DFT results

Formula; Symmetry; Case; Functional; Remark; Result
vanadium dioxide; I4/m, tetragonal; (100) facet, thickness t = 10.0 Å; SOGGA; -; "mean density of states in a window of roughly ±0.2 eV centred on EF 0.421 states/eV per atom; spin polarization around the Fermi energy 98.81 %; max. atomic spin moment ms 1.208 Bohr magnetons"
AuSnAs; P3m1, trigonal; (11-20) facet, thickness t = 5.9 Å; PBEsol; -; mean density of states in a window of roughly ±0.2 eV centred on EF 0.292 states/eV per atom
NiIn2; Fddd, orthorhombic; (100) facet, thickness t = 7.9 Å; r²SCAN+rVV10; -; mean density of states in a window of roughly ±0.2 eV centred on EF 0.479 states/eV per atom
Rb4Hg2O; C2/m, monoclinic; (010) facet, thickness t = 4.2 Å; LDA; -; mean density of states in a window of roughly ±0.2 eV centred on EF 0.603 states/eV per atom
NbW4Mo; C2/m; (100) surface, 15.5 Å film; PBEsol; -; mean density of states in a window of roughly ±0.2 eV centred on EF 0.593 states/eV per atom
NbRh2Al3; P4/mmm, tetragonal; (110) facet, thickness t = 10.4 Å; rev-vdW-DF2; -; mean density of states in a window of roughly ±0.2 eV centred on EF 0.604 states/eV per atom
Ta2NbMo8; C2/m, monoclinic; (001) facet, thickness t = 6.8 Å; r²SCAN; -; mean density of states in a window of roughly ±0.2 eV centred on EF 0.905 states/eV per atom
ScHfAu4; -; film, in (010) orientation,, t_film ≈ 9 Å, surface ∥ parent {100}_tet; GAM; -; mean density of states in a window of roughly ±0.2 eV centred on EF 0.646 states/eV per atom
Zr4AuGe; P4/mcc, tetragonal; (101) facet, thickness t = 8.4 Å; LDA; -; mean density of states in a window of roughly ±0.2 eV centred on EF 1.100 states/eV per atom
IrNi; R-3m, rhombohedral; (10-10) facet, thickness t = 3.8 Å; r²SCAN; -; "mean density of states in a window of roughly ±0.2 eV centred on EF 1.075 states/eV per atom; spin polarization around the Fermi energy -35.14 %; max. atomic spin moment ms 1.096 Bohr magnetons"
B2 TiRu; -; (110) facet, thickness t = 12.9 Å; r²SCAN; -; mean density of states in a window of roughly ±0.2 eV centred on EF 0.569 states/eV per atom
Sc3Te4; C2/m, monoclinic; (110) facet, thickness t = 7.8 Å; SOGGA; -; mean density of states in a window of roughly ±0.2 eV centred on EF 0.683 states/eV per atom
VCo3; -; (0001) film, about 14 Å thick; r²SCAN; doubtful; "mean density of states in a window of roughly ±0.2 eV centred on EF 0.610 states/eV per atom; spin polarization around the Fermi energy -78.97 %; max. atomic spin moment ms 1.647 Bohr magnetons"
Ta2WMo2; Fmm2; (010) surface, 6.8 Å film; PBEsol; -; mean density of states in a window of roughly ±0.2 eV centred on EF 1.003 states/eV per atom
GaSn2Bi; I-42d, tetragonal; (110) facet, thickness t = 4.5 Å; mBEEF; -; mean density of states in a window of roughly ±0.2 eV centred on EF 0.379 states/eV per atom
Nb4InC2Bi; P-6m2; (11-20) surface, 6.5 Å film; PBEsol; -; mean density of states in a window of roughly ±0.2 eV centred on EF 0.689 states/eV per atom
HfNi2Te3; C2/m, monoclinic; (001) facet, thickness t = 14.2 Å; r²SCAN+rVV10; -; mean density of states in a window of roughly ±0.2 eV centred on EF 0.832 states/eV per atom
Nb4RhPt3; P4/mmm, tetragonal; (110) facet, thickness t = 3.9 Å; r²SCAN+SOC; -; mean density of states in a window of roughly ±0.2 eV centred on EF 1.034 states/eV per atom
PtV2Se6; C2/m, monoclinic; two-dimensional structure, 1 monolayer; r²SCAN; -; "mean density of states in a window of roughly ±0.2 eV centred on EF 0.277 states/eV per atom; spin polarization around the Fermi energy 50.48 %; max. atomic spin moment ms 1.358 Bohr magnetons"
BaLa2Co; P-3m1; (11-20) surface, 4.1 Å film; HSE06; -; mean density of states in a window of roughly ±0.2 eV centred on EF 1.120 states/eV per atom
HfNiGe; Pnma; (100) surface, 12.9 Å film; HSE06; -; mean density of states in a window of roughly ±0.2 eV centred on EF 0.212 states/eV per atom
Ca2Pt2Pd2P3; I-4m2, tetragonal; (100) facet, thickness t = 8.2 Å; BLYP; -; mean density of states in a window of roughly ±0.2 eV centred on EF 0.500 states/eV per atom
Tc2P3; -; (100) film, about 10 Å thick, with Sb for the outermost P; r²SCAN; -; mean density of states in a window of roughly ±0.2 eV centred on EF 0.485 states/eV per atom
Y6GaSn2; P-62m; (10-10) surface, 21.3 Å film; optB88-vdW; -; mean density of states in a window of roughly ±0.2 eV centred on EF 1.559 states/eV per atom
MgSnP; R-3m, rhombohedral; -; PBEsol; -; mean density of states in a window of roughly ±0.2 eV centred on EF 0.042 states/eV per atom
TaCrB4; P6/mmm, hexagonal; (11-20) facet, thickness t = 4.6 Å; PBEsol; -; "mean density of states in a window of roughly ±0.2 eV centred on EF 0.335 states/eV per atom; spin polarization around the Fermi energy 2.68 %; max. atomic spin moment ms 0.289 Bohr magnetons"
MoIr; P4/mmm, tetragonal; -; LDA; -; "mean density of states in a window of roughly ±0.2 eV centred on EF 0.543 states/eV per atom; average Fermi velocity 7.066 10⁵ m/s"
SrAg2GaSi; I4mm; -; rev-vdW-DF2; -; mean density of states in a window of roughly ±0.2 eV centred on EF 0.380 states/eV per atom
TaRh; P4/mmm, tetragonal; (101) facet, thickness t = 13.7 Å; MVS; -; mean density of states in a window of roughly ±0.2 eV centred on EF 0.639 states/eV per atom
TiNbMo5; Fmm2, orthorhombic; (010) facet, thickness t = 11.2 Å; r²SCAN+SOC; -; mean density of states in a window of roughly ±0.2 eV centred on EF 0.894 states/eV per atom
Y6Al2C; Fm-3m, cubic; -; LDA; -; mean density of states in a window of roughly ±0.2 eV centred on EF 0.669 states/eV per atom
In4PAs3; R-3m; -; OFR2; -; mean density of states in a window of roughly ±0.2 eV centred on EF 0.567 states/eV per atom